DFT results

Formula, Symmetry, Method, Result
MgInGaSe4, #82, r²SCAN+rVV10, rms displacement of Mg along c at 298 K 0.131 Å; rms displacement of Mg perpendicular to c at 298 K 0.118 Å; rms displacement of In along c at 298 K 0.106 Å; rms displacement of In perpendicular to c at 298 K 0.120 Å; rms displacement of Ga along c at 298 K 0.108 Å; rms displacement of Ga perpendicular to c at 298 K 0.107 Å
Ba2SrUO6, #14, r2SCAN, "√⟨u_a²⟩ of U at 298 K 0.063 Å; RMS atomic displacement (U, b axis, 298 K) 0.064 Å; rms displacement of U along c at 298 K 0.065 Å; √⟨u_a²⟩ of O at 298 K 0.112 Å; RMS atomic displacement (O, b axis, 298 K) 0.119 Å; rms displacement of O along c at 298 K 0.117 Å"
Ca2Ga2O5, #46, r2SCAN, "√⟨u_a²⟩ of Ca at 298 K 0.073 Å; RMS atomic displacement (Ca, b axis, 298 K) 0.079 Å; rms displacement of Ca along c at 298 K 0.094 Å; √⟨u_a²⟩ of Ga at 298 K 0.078 Å; RMS atomic displacement (Ga, b axis, 298 K) 0.063 Å; rms displacement of Ga along c at 298 K 0.065 Å"
Hf3Ge2, #127, r2SCAN, rms displacement of Hf along c at 298 K 0.068 Å; rms displacement of Hf perpendicular to c at 298 K 0.061 Å; rms displacement of Ge along c at 298 K 0.066 Å; rms displacement of Ge perpendicular to c at 298 K 0.062 Å
YAg2ScO4, P-3m1, r2SCAN, rms displacement of O along c at 298 K 0.081 Å; rms displacement of O perpendicular to c at 298 K 0.089 Å
Cu2SiSe3, Cc, r2SCAN, "√⟨u_a²⟩ of Cu at 298 K 0.134 Å; RMS atomic displacement (Cu, b axis, 298 K) 0.127 Å; rms displacement of Cu along c at 298 K 0.129 Å; √⟨u_a²⟩ of Si at 298 K 0.090 Å; RMS atomic displacement (Si, b axis, 298 K) 0.091 Å; rms displacement of Si along c at 298 K 0.092 Å"
Cu2MnGaS4, #121, r2SCAN, rms displacement of Cu along c at 298 K 0.118 Å; rms displacement of Cu perpendicular to c at 298 K 0.116 Å; rms displacement of Mn along c at 298 K 0.114 Å; rms displacement of Mn perpendicular to c at 298 K 0.104 Å; rms displacement of Ga along c at 298 K 0.100 Å; rms displacement of Ga perpendicular to c at 298 K 0.100 Å
double perovskite Sr2NdSbO6, -, r2SCAN, "√⟨u_a²⟩ of Sr at 298 K 0.088 Å; RMS atomic displacement (Sr, b axis, 298 K) 0.087 Å; rms displacement of Sr along c at 298 K 0.089 Å; √⟨u_a²⟩ of Nd at 298 K 0.068 Å; RMS atomic displacement (Nd, b axis, 298 K) 0.066 Å; rms displacement of Nd along c at 298 K 0.069 Å"
CaCoP2O7, P-1, r²SCAN+U, "√⟨u_a²⟩ of Ca at 298 K 0.121 Å; RMS atomic displacement (Ca, b axis, 298 K) 0.085 Å; rms displacement of Ca along c at 298 K 0.107 Å; √⟨u_a²⟩ of Co at 298 K 0.079 Å; RMS atomic displacement (Co, b axis, 298 K) 0.086 Å; rms displacement of Co along c at 298 K 0.077 Å"
InCl3, #12, r²SCAN+rVV10, "√⟨u_a²⟩ of In at 298 K 0.126 Å; RMS atomic displacement (In, b axis, 298 K) 0.128 Å; rms displacement of In along c at 298 K 0.157 Å; √⟨u_a²⟩ of Cl at 298 K 0.150 Å; RMS atomic displacement (Cl, b axis, 298 K) 0.151 Å; rms displacement of Cl along c at 298 K 0.159 Å"
Nd3AgSiS7, P63, r2SCAN, rms displacement of Ag along c at 298 K 0.124 Å; rms displacement of Ag perpendicular to c at 298 K 0.096 Å; rms displacement of Nd along c at 298 K 0.085 Å; rms displacement of Nd perpendicular to c at 298 K 0.085 Å; rms displacement of Si along c at 298 K 0.074 Å; rms displacement of Si perpendicular to c at 298 K 0.085 Å
NiCr2Se4, C2/m, r2SCAN, "√⟨u_a²⟩ of Ni at 298 K 0.094 Å; RMS atomic displacement (Ni, b axis, 298 K) 0.096 Å; rms displacement of Ni along c at 298 K 0.096 Å; √⟨u_a²⟩ of Cr at 298 K 0.082 Å; RMS atomic displacement (Cr, b axis, 298 K) 0.079 Å; rms displacement of Cr along c at 298 K 0.079 Å"
Y2GeO5, #62, r2SCAN, "√⟨u_a²⟩ of O at 298 K 0.078 Å; RMS atomic displacement (O, b axis, 298 K) 0.071 Å; rms displacement of O along c at 298 K 0.080 Å"
InCrSe3, #62, r²SCAN+rVV10, "√⟨u_a²⟩ of Se at 298 K 0.118 Å; RMS atomic displacement (Se, b axis, 298 K) 0.105 Å; rms displacement of Se along c at 298 K 0.118 Å"
KNa2BO3, #59, r2SCAN, "√⟨u_a²⟩ of K at 298 K 0.129 Å; RMS atomic displacement (K, b axis, 298 K) 0.153 Å; rms displacement of K along c at 298 K 0.126 Å; √⟨u_a²⟩ of Na at 298 K 0.111 Å; RMS atomic displacement (Na, b axis, 298 K) 0.120 Å; rms displacement of Na along c at 298 K 0.111 Å"
BaPtV2O8, #147, r2SCAN, rms displacement of O along c at 298 K 0.112 Å; rms displacement of O perpendicular to c at 298 K 0.104 Å